DFT results

r2SCAN+rVV10 predicts that Ba2SnSbO6 in R3m has a bulk modulus B0 of 145 GPa. hybrid DFT (HSE06) gives HgGaAlSiAs4 in I-4 an average volume per atom of 23.4 Å³/atom.